Task: estimate the HSE06 with spin-orbit coupling result for HfSbH (space group P-6m2).
Answer: calculated band-gap energy 0.00 eV